DFT results

We ran DFT-PBEsol on ordered PbGe0.25Sn0.75 (space group P2) and found that its electronic DOS in a window of about ±0.2 eV centered on the Fermi energy is 0.185 states/eV per atom.

We ran r2SCAN+D3(BJ) on CuGaO2 (space group P3m1) (remark: doubtful: it includes the strain energy of another functional's geometry) and found that its formation energy from the elements is -1.2 eV/atom.

We ran DFT-r2SCAN on Pb2TiRuO6 (space group Pmm2) (+1.6% biaxial strain in the (001) plane, other dimensions held) and found that its net magnetization is 0.2 Bohr magnetons per atom.

We ran rev-vdW-DF2 on HfZrCN (space group R3m) (remark: doubtful: it includes the strain energy of another functional's geometry) and found that its formation energy from the elements is -1.6 eV/atom.

We ran GFN1-xTB (tight binding) on CSi3 (space group P3m1) ((0001) plane strained biaxially by +1.2%) and found that its V/N is 17 Å^3/atom.

When WMo2Si6 (space group C222) (-0.8% uniaxial strain along [010]) is calculated with PET-OMAD-S+D3(BJ) (machine-learned potential), the V/N is 13 Å^3/atom.

When Ti5C2N3 (space group I4/mmm) (-1% biaxial strain in the (110) plane) is calculated with GFN1-xTB (tight binding), the strain energy per atom is 2.475 meV per atom and the average in-plane stress (tensile positive) is -4.724 GPa.

When Ti3NbO8 (titanium niobium oxide) (space group P2/m) is calculated with DFT-r2SCAN, the formation energy from the elements is -3.2 eV/atom.

When intermetallic Hf3Ir (space group P63/mmc) (under 5 GPa pressure) is calculated with optB88-vdW, the theoretical bandgap is 0.0 eV.

We ran DFT-PBEsol on aluminum tantalate (space group C2/c) ((001) plane strained biaxially by +1.5%) (remark: doubtful) and found that its orientationally averaged effective hole mass (harmonic average) is 0.976 m₀.

We ran DFT-PBE on a sheet of HfPtS4 and found that its electron affinity χ is 5.1 eV.

When HfZrTa2Se8 (hafnium zirconium tantalum selenide) (space group P2/m) ((001) plane strained biaxially by +4.5%) is calculated with DFT (LDA), the theoretical bandgap is 0.0 eV.